{"compound": "Cu₃NaSb₂", "space_group": "P3̄m1", "method": "r2SCAN meta-GGA", "formation energy [eV per atom]": -0.14}
{"compound": "Ge₂SeS", "space_group": "P2₁/m", "method": "r2SCAN+rVV10", "formation energy [eV per atom]": -0.24}
{"compound": "Ba₃Te₂O₉", "space_group": "P6₃/mmc", "method": "r2SCAN meta-GGA", "formation energy [eV per atom]": -2.18}
{"compound": "ZnRe₄Ti₅", "space_group": "P4/mmm", "method": "r2SCAN meta-GGA", "formation energy [eV per atom]": -0.42}